Calculated properties

With LDA, we obtain for tetragonal TiH [P4_2/mmc, tetragonal] (at 10 GPa) a mean density of states in a window of roughly ±0.2 eV centred on EF of 0.560 states/eV per atom and a mean Fermi speed of 2.464 10⁵ m/s.